Calculated properties

PBEsol ΔSCF on r²SCAN+rVV10 geometries predicts that a surface Mg atom (bonded to 5 O; 2.2 Å below the adsorbate-free surface's top heavy atom) beside the adsorbed product of the step SiMe3(NMe2) → SiMe3* + NMe2* on bare MgO(100) surface (surface coverage 0.71 nm⁻²) (remark: its lab check passed, but had no case like this; its calibration, in a metal, may not carry over; the product may have lower forms) has a Mg 2p3/2 BE (vs. E_vac of the adsorbate-free surface, one-point calibration to experiment) of 53.43 eV.